r2SCAN+D3(BJ) run on MoReS3Te in Pm finished: lattice constant a = 5.593 Å, lattice constant b = 3.219 Å, lattice constant c = 6.741 Å, density = 7.140 g/cm³, mean distance to the nearest neighbour = 2.447 Å, β of the conventional cell = 104.2 °
DFT-PBEsol run on MgGe2O3 in C2/m finished: median energy of the optical transitions = 5.386 eV, hole mass (harmonic mean over directions) = 1.708 m_e
PET-OMat-S (machine-learned potential) run on V4PdAu3Ni16 in P-43m finished: transverse speed of sound in a polycrystal = 2.978 km/s, elastic Debye temperature = 429.9 K
MACE-MPA-0 (machine-learned potential) run on GeSiO4 in Pmmm, neutral missing Si atom (site 2 of 2), 48-atom cell, μ_i = μ_i(pure element) finished: formation energy = 13.00 eV